GGA-PBEsol run on wurtzite-structure GaN containing 8.33 at.% zinc and 8.33 at.% silicon relative to total cations, (0001) film at +2% biaxial strain, one quasi-random Ga40Zn4Si4N48 cell (remark: not checked against measurements) finished: a lattice parameter = 3.231 angstrom, c = 5.116 angstrom
HSE06 run on InGaZnO4 (P2/m), vacancy of Zn, Ga and Zn ordered in rows, charge +1, spin 1/2, about C1 symmetry, nucleus: O with 1 O at 1.32 Å, 1 Ga at 2.03 Å and 1 Zn at 2.18 Å, 1.32 Å from the atom with the most spin (remark: the state is in doubt) finished: ¹⁷O A_iso = -39.8 MHz, ¹⁷O anisotropic HFCC A_aniso (A∥ = A_iso + 2A_aniso) = -62.9 MHz, e²qQ/h for ¹⁷O = -13.6 MHz, η_EFG = 0.63, Voronoi spin population of the atom = 0.349 electrons, s-projected spin magnetization within the atom's PAW sphere = 0.007 electrons
PBE0-D3(BJ) on r2SCAN+rVV10 geometries run on amorphous Ga2O3, one H2O molecule (remark: not checked against measurements; a learned potential made the glass; for the intact gas, which may also react with the glass; in some cells a lower site may be missing) finished: binding energy at the deepest site in the host (free gas as zero, negative if bound, median across 5 cells) = -0.73 eV
r2SCAN ΔSCF on r2SCAN+rVV10 geometries run on pristine TiN(100), C atom (bonded to 3 H and C; one of 2 alike) of intact adsorbed acetone, coverage 0.86 per nm² (remark: not checked against measurements) finished: initial-state part of the C 1s shift (relative to C bonded to 3 H and C in gaseous acetone, after adding the adsorbate-free surface's work function) = -1.19 eV
HSE06 run on Ti2Cd (I4/mmm), r2SCAN structure finished: ρ₀λ product along a (constant mean free path approximation) = 19.2 ×10⁻¹⁶ Ω m², c-axis ρ₀λ figure of merit in the constant-mean-free-path approximation = 36.5 ×10⁻¹⁶ Ω m², resistivity-mean free path product ρλ in the constant-λ approximation (from the orientationally averaged conductivity) = 22.8 ×10⁻¹⁶ Ω m²
RPBE//r2SCAN+rVV10 run on bare molybdenum(110), full inhibitor layer of 1,2,4-triazole (bound by triazole → C2H3N3*), 1.54 nm² cell, 2.6 molecules per nm² (remark: r2SCAN+rVV10 missed its lab check on layers' densities and losses) finished: average reaction energy per molecule = -3.03 eV, reaction energy of putting back the most weakly held molecule = -2.75 eV
DD-r2SCAN run on alpha-quartz silica (P3221), vacancy on the oxygen sublattice next to an interstitial hydrogen atom, in its lowest form at each charge (remark: not checked against measurements) finished: Ω_rel for q = -1 with EF at the valence-band maximum = -2.7 Å3, relaxation volume in charge state -1 with the Fermi level at the conduction band minimum = -23.4 Å3, slope of defect formation energy vs. (001) biaxial tensile strain, charge state -1, Fermi level at VBM = 1 meV/%, strain sensitivity of the defect formation energy under [100] uniaxial tensile stress, signed minimum over orientations (q = -1, Fermi level at VBM) = -8 meV/%, strain coefficient of the formation energy (tension positive) for uniaxial loading along [100] with free lateral relaxation, most positive over orientations, charge -1, Fermi level at EV = 13 meV/%
LAK on r2SCAN geometries run on amorphous In-Ga-Zn-O (In:Ga:Zn = 1:3:2), O atom (bonded to 2 Ga and 1 Zn; 3.53 Å from the defect) at interstitial H (charge -1; as a hydroxyl; nearest metals Zn at 2.4 Å, In at 2.7 Å, In at 2.8 Å, Ga at 2.8 Å and Ga at 3.0 Å) (remark: such values missed their lab check; a learned potential made the glass; it may ionize in a larger cell; metals trap two of the electrons, and in HSE06 such forms are almost never as stable as charge +1; the sign means little, as η is near 1) finished: NQCC C_Q for ¹⁷O = 4.08 MHz
r2SCAN+rVV10 run on cubic rocksalt (B1) Al0.67Sc0.33N with 16.7% lanthanum substitution on the cation sublattice, stress-free, one quasi-random Al24Sc16La8N48 cell (remark: this method missed its lab check) finished: energy difference from the wurtzite phase, E − E_wurtzite = 198.2 meV per formula unit
r2SCAN ΔSCF on r2SCAN+rVV10 geometries run on clean (100) surface of silicon with p(2×2) ordering of buckled dimers, C atom (in C2H6N; bonded to 3 H and N; one of 2 alike) of reacted Ta(NMe2)5 (split into C6H18N3Ta (on Si) and 2 × C2H6N (on Si)), coverage 0.85 per nm² (remark: its lab check passed, but had no case like this; other products may be lower) finished: C 1s XPS binding energy referred to the vacuum level of the surface before adsorption and calibrated to a single measured peak = 290.42 eV
r2SCAN+rVV10 run on clean (111) surface of iridium, Mo atom (bonded to 6 C, and to 2 Ir of the surface) of intact adsorbed Mo(CO)6, coverage 0.98 per nm² (remark: at best metastable, as a reacted form is lower) finished: length of the shortest molybdenum–carbon bond = 2.00 angstrom, longest Mo-C bond distance = 2.39 angstrom, shortest adsorbate–surface Mo–Ir distance = 2.83 angstrom, d_max(Mo–Ir) to the surface = 2.84 angstrom, height h above the top non-H atom of the adsorbate-free slab = 2.5 angstrom
rev-vdW-DF2 run on Zr substitutional at the Mo site of freestanding single-layer 2H-MoTe2 finished: favoured charge state q for EF in the middle of the gap = -1 e
r2SCAN+rVV10 run on hydrogen-terminated 4H-SiC(000-1) surface, reaction Al(CH3)3(g) + H* → Al(CH3)2* + CH4(g) (exchange with a surface group; the two bonds swap partners) at a surface C atom, 0.98 nm² cell (remark: not checked against measurements) finished: ΔE‡ relative to the adsorbed reactants = 1.32 eV, ETS relative to the separated reactants = 0.85 eV, reverse barrier height measured from the adsorbed product state = 1.72 eV, overall Ea (max. rise from any state to a later state, incl. desorption) = 1.32 eV
r²SCAN run on Y-Pd-In compound Y5Pd2In4 (Pbam), r2SCAN structure, axes c < a < b finished: ballistic conductance per unit area across the (111) plane = 0.397 ×10¹⁵ S/m²
r²SCAN run on V_O with added S near the a-SiO2/a-InGaZnO4 interface (model 2), 0.5 Å into the amorphous InGaZnO4 from interface 1 (remark: one site in one model; a metastable level in HSE06; the glass itself may hold the carrier; includes a wider rearrangement of the stack; the same calculation in HSE06 missed its lab check) finished: defect level (+2/+1) above EV of a-InGaZnO4 = 0.95 eV, defect level (+1/0) above EV of a-InGaZnO4 = 0.01 eV
r²SCAN run on ZnO (P63mc) with Ti on 2.78% of the Zn sites (1.2×10²¹ cm⁻³), periodic array of neutral dopants, at the undoped r2SCAN lattice, no spin-orbit coupling (remark: not checked against measurements) finished: electron Fermi energy (EF − Ec) with the donors replaced by host atoms and their electrons compensated by jellium = 1.691 eV
r2SCAN-D4//PBE0-D3(BJ) run on gas-phase reaction BMe2(NiPr2) → BMe2 + NiPr2 (remark: not checked against measurements) finished: bond dissociation enthalpy at 298 K = 456.6 kJ/mol
ωB97M-V//ωB97X-D3(BJ) run on anion dissociation (GeH2F2⁻ → GeH2F + F⁻, gas phase) (remark: not checked against measurements) finished: energy change on dissociation at 0 K = 2.32 eV
HSE06 run on Ni2In3 (P-3m1) (remark: not checked against measurements) finished: Fermi surface area (both spin channels included) = 22.5 Å⁻², average carrier speed at the Fermi level = 10.2 ×10⁵ m/s, g(EF), electronic density of states per atom at the Fermi level = 0.255 states/(eV atom)
RPBE//rev-vdW-DF2 run on scission of CH3CH* into CH3C* and H* on the (011) face of IrSi terminated by Si (axes b < a < c) finished: intrinsic activation energy of the surface step, from the adsorbed reactant = 1.22 eV
r²SCAN run on amorphous In-Ga-Zn oxide (In:Ga:Zn = 3:1:1), O atom (neighbours Ga at 1.89 Å (which has 5 O), Ga at 1.93 Å (5 O), In at 2.33 Å (4 O), In at 2.35 Å (6 O); 3.44 Å from the defect) at an O vacancy (charge +1; the missing O was bonded to 4 In; nearest metals In at 2.2 Å, In at 2.2 Å, In at 2.3 Å, In at 2.3 Å and Ga at 3.8 Å) (remark: a learned potential made the glass; it may ionize in a larger cell; this form is never the stable one in HSE06) finished: s-projected atomic spin population (PAW sphere) = 0.004 electrons, atomic p spin population (PAW sphere) = 0.033 electrons
HSE06 + transition-state theory with a kT/h prefactor run on O vacancy in the vicinity of the a-InGaZnO4/a-Al2O3 interface, 1.2 Å into the amorphous Al2O3 from interface 1, total charge +1, reaction: H in the O vacancy → the vacancy + H on a nearby anion (remark: one path at one site in one model; the reactants have a lower arrangement; not checked against measurements) finished: log10 of the zero-point-energy-corrected forward reaction frequency in Hz (s⁻¹) at 125 °C = -9.6, log10 of the zero-point-energy-corrected forward reaction frequency in Hz (s⁻¹) at 400 °C = -0.2
PBE0-D3(BJ)//ωB97X-D3(BJ) run on ligand-exchange intermediate for Ir(CH2CHCH2)(CO)3(g) + Si2H6(g) → IrH(CO)3(g) + CH2CHCH2SiH2SiH3(g), singlet, whose only reacting bonds are the old Ir-C and the new Ir-H (remark: not checked against measurements) finished: H − H(separated reactants) at 298 K = -44.6 kJ/mol
RPBE//rev-vdW-DF2 run on the reaction CH3NCCH* + O* → CH2NCCH* + OH* on Ru(10-11) (remark: not checked against measurements) finished: ΔEr (each adsorbed species calculated separately) = 0.75 eV
HSE06 run on La-doped tetragonal (P42/nmc) Hf0.75Zr0.25O2 with La on 12.5% of cation sites and compensating vacancies on 3.12% of O sites, stress-free, one quasi-random Hf21Zr7La4O62 cell (remark: not checked against measurements; the tetragonal cell is distorted, and is tetragonal only on average; nearer to cubic than to tetragonal) finished: calculated Eg (counting any defect levels) = 5.69 eV
r²SCAN run on amorphous In-Ga-Zn-O (In:Ga:Zn = 1:1:2), Zn atom (bonded to 4 O; 2.50 Å from the defect) at interstitial H (charge +1; as a hydroxyl; nearest metals Zn at 2.5 Å, Zn at 2.6 Å, In at 2.7 Å, In at 2.8 Å and Ga at 2.9 Å) (remark: not checked against measurements; a learned potential made the glass; includes a lasting rearrangement of the glass; without the cell's charged background, about 0.2 eV higher per unit of positive charge; with the core hole its sign may differ) finished: initial-state zinc 1s core-electron binding energy minus its mean value in the film without defects = 0.36 eV, initial-state Zn 1s core-level shift (CLS) from the same atom's binding energy in the pristine structure = 0.17 eV
HSE06 on r2SCAN geometries run on amorphous oxide of Ga and Zn in the atomic ratio 2:1, O atom (bonded to 3 Ga and 1 Zn; 3.72 Å from the defect) at interstitial H (charge -1; as a hydroxyl; nearest metals Zn at 2.6 Å, Zn at 2.6 Å, Zn at 2.6 Å, Zn at 2.7 Å and Zn at 2.7 Å) (remark: such values missed their lab check; a learned potential made the glass; metals trap two of the electrons, and in HSE06 such forms are almost never as stable as charge +1; includes a lasting rearrangement of the glass) finished: NQCC C_Q for ¹⁷O = -1.83 MHz
HSE06-D3//r2SCAN+rVV10 run on GeMe4 adsorbed on hydroxylated α-Al2O3(0001), with 15.3 bridging OH per nm², coverage 0.73 per nm², intact (remark: not checked against measurements) finished: adsorption energy E_ads (negative = exothermic) = -0.55 eV
harmonic transition-state theory on RPBE//rev-vdW-DF2 run on reaction Ti(cyclo[CCHCHCHCH])(CH3)2(Cp)* → Ti(CH3)2(Cp)* + cyclo[CCHCHCHCH]* on Si-terminated C54-TiSi2(111) (remark: the path may rise further; only an estimate, as no saddle converged) finished: base-10 logarithm of the forward reaction rate constant in s⁻¹ at 200 °C = 1.8, base-10 logarithm of the forward reaction rate constant in s⁻¹ at 300 °C = 3.7, base-10 logarithm of the forward reaction rate constant in s⁻¹ at 400 °C = 5.1
PBEsol on HSE06 geometries run on monoclinic zirconia, arsenic atom occupying a zirconium lattice site, charge -2, spin 1/2, about C1 symmetry, nucleus: Zr with 7 O at 2.06 to 2.28 Å, 3.16 Å from the atom with the most spin (remark: this charge is never the stable one) finished: e²qQ/h (⁹¹Zr) = -22.1 MHz, Voronoi spin population of the atom = 0.024 electrons
transition-state theory on rev-vdW-DF2//r2SCAN+rVV10 run on amorphous HfO2 surface of 6.7 OH/nm² carrying the O-MoO2Cl* product of the MoO2Cl2 step O-H* + MoO2Cl2 → O-MoO2Cl* + HCl, reaction MoO2Cl* + H2 → MoHO2* + HCl, 1.19 nm² cell, gas at 10 Pa (remark: not checked against measurements; no saddle was found; one patch of a glass that a learned potential made) finished: log10 of net reaction events per site per second at 150 °C, disregarding competing reactions = -12.3, log10 of net reaction events per site per second at 250 °C, disregarding competing reactions = -9.3, log10 of net reaction events per site per second at 350 °C, disregarding competing reactions = -7.2, log10 of net reaction events per site per second at 450 °C, disregarding competing reactions = -5.7
DD-PBE0 run on Cl on O's site in amorphous In-Ga-Zn oxide (In:Ga:Zn = 2:1:2), at an O site originally bonded to Ga at 1.94 Å, Zn at 1.98 Å, Zn at 1.99 Å, In at 2.22 Å (remark: a learned potential made the glass; not checked against measurements; one site in one model; includes a lasting rearrangement of the glass) finished: (+1/−1) defect level below the bottom of the conduction band = -0.52 eV